Calculated properties

We ran hybrid DFT (HSE06) on a Si atom (bonded to 1 O at 1.82 Å and 3 C at 1.85 to 1.86 Å; 1.9 Å from the defect's centre; 2.3 Å into the 4H-SiC from the interface) at a C vacancy (charge 0; 2.2 Å into the 4H-SiC from the interface) in a stack of 4H-SiC(112̄0) with an overlayer of SiO₂ (remark: one small model of the interface; atoms move off their sites) and found that its ground-state IAO charge of Si is 1.19 e. We ran hybrid DFT (HSE06) on a Si atom (bonded to 3 O at 1.62 to 1.63 Å and 1 Si at 2.35 Å; 2.1 Å from the defect's centre; 0.8 Å into the amorphous SiO2 from the SiO2/Hf0.5Zr0.5O2 interface nearest the channel's lower face) at an O vacancy (charge 0; 0.8 Å into the amorphous SiO2 from the SiO2/Hf0.5Zr0.5O2 interface nearest the channel's lower face) in a stack of Hf₀.₅Zr₀.₅O₂ on Si(001) with an interfacial SiO₂ layer (remark: one small model of the interface; atoms move off their sites) and found that its ground-state IAO charge of Si is 1.36 e.